## α-VTeO₄, calculated at 600 K
r2SCAN+U+rVV10 results
frequency below which heat is carried in 100 nm grains (50%): 68 cm-1
frequency below which heat is carried in 100 nm grains (90%): 394 cm-1

## α-MnTe (P6₃/mmc, #194)
r2SCAN+rVV10 results
mean phonon frequency (Mn): 121 cm-1
mean phonon frequency (Te): 102 cm-1